Compound & Symmetry & Case & Functional & on-site magnetic moment μ of the outermost U atoms [μ_B] \\
\hline
RbAuUSe$_3$(010) slab & Cmcm, #63 & top layer half a plane of Rb, then 2 Se & r2SCAN+rVV10 & 2.02 \\